First-principles data

With r²SCAN ΔSCF, we obtain for Mg on B's site next to a vacancy of N in h-BN in P63/mmc (at the measured lattice, charge -2, atom: Mg with 3 N at 1.92 to 2.34 Å and 2 B at 2.29 to 2.30 Å, part of the defect) (remark: such values missed their lab check, which had only other elements; the frozen core may make Mg's shifts 10 to 20% too large) a core-level Mg 2p binding-energy shift (relative to Mg on B's site at charge -1) of -0.76 eV, an initial-state part of the Mg 2p shift (relative to Mg on B's site at charge -1) of -0.36 eV and a final-state (screening) part of the Mg 2p shift (relative to Mg on B's site at charge -1) of -0.40 eV.
Calculations on a missing C atom neighboring a substitutional Mg impurity at the Si site in 4H-SiC (4H polytype, charge -2, on the C site with 4 Si at 1.88 to 1.90 Å and the Si site with 4 C at 1.88 to 1.89 Å, atom: Mg with 3 C at 2.10 to 2.16 Å, part of the defect) with PBEsol ΔSCF on r²SCAN geometries (remark: such values missed their lab check, which had only other elements; the frozen core may make Mg's shifts 10 to 20% too large) yield a core-level Mg 2p binding-energy shift (relative to Mg on Si's site at charge -2) of 0.85 eV.